When SrIrCl6 (C2/c) is calculated with r²SCAN+rVV10, the nearest-neighbour Ir–Cl distance is 2.30 angstrom and the nearest-neighbour Sr–Cl distance is 2.99 angstrom.
When TaWSe4 (P-6m2) is calculated with r²SCAN+rVV10, the nearest-neighbour W–Se distance is 2.55 angstrom and the nearest-neighbour Ta–Se distance is 2.58 angstrom.
We ran r²SCAN+rVV10 on RaGa2Br6 (R3) and found that its nearest-neighbour Ga–Br distance is 2.39 angstrom and its nearest-neighbour Ra–Br distance is 3.34 angstrom.
We ran r2SCAN on Ca3Ga (P2_1/m) and found that its nearest-neighbour Ca–Ga distance is 3.05 angstrom.
We ran r2SCAN on Y3NiPdCuAl3 (P-6) and found that its nearest-neighbour Ni–Al distance is 2.56 angstrom, its nearest-neighbour Cu–Al distance is 2.78 angstrom, its nearest-neighbour Pd–Al distance is 2.79 angstrom and its nearest-neighbour Y–Ni distance is 2.87 angstrom.
We ran r²SCAN+rVV10 on Ca2GaGeAs (P2_1/m) and found that its nearest-neighbour Ga–As distance is 2.36 angstrom, its nearest-neighbour Ga–Ge distance is 2.48 angstrom and its nearest-neighbour Ca–As distance is 2.86 angstrom.
When FrMnCmSe3 (Cmcm) is calculated with r²SCAN+rVV10, the nearest-neighbour Mn–Se distance is 2.49 angstrom, the d_NN(Cm–Se) is 2.92 angstrom and the nearest-neighbour Fr–Se distance is 3.69 angstrom.
When Sn4I7Br (P3m1) is calculated with r²SCAN+rVV10, the nearest-neighbour Sn–Br distance is 3.01 angstrom and the nearest-neighbour Sn–I distance is 3.18 angstrom.
We ran r²SCAN+U on LuYCr2O8 (F222) and found that its nearest-neighbour Cr–O distance is 1.69 angstrom, its nearest-neighbour Lu–O distance is 2.27 angstrom and its nearest-neighbour Y–O distance is 2.29 angstrom.
We ran r²SCAN+U on Rb2CrF5 (Pnma) and found that its nearest-neighbour Cr–F distance is 1.87 angstrom and its nearest-neighbour Rb–F distance is 2.83 angstrom.
We ran r2SCAN on CaPd3P (P4/nmm) and found that its nearest-neighbour Pd–P distance is 2.25 angstrom and its nearest-neighbour Ca–Pd distance is 2.97 angstrom.
When Ba2Te2Se5 (Imma) is calculated with r²SCAN+rVV10, the nearest-neighbour Te–Se distance is 2.47 angstrom and the nearest-neighbour Ba–Se distance is 3.36 angstrom.